## bare TiN(100) slab, reaction AlHMe2 → C2H6Al* + H* (by C-H scission, with the H going to the surface's N; AlHMe2 = hydridodimethylaluminium), 1.16 nm² cell
r²SCAN+rVV10 results
Bader charge of the reacting Ti atom at the transition state: 1.88 e
Bader charge of the reacting N atom at the transition state: -1.74 e
Bader charge of the reacting C atom at the transition state: -1.18 e
Bader charge of the reacting H atom at the transition state: 0.34 e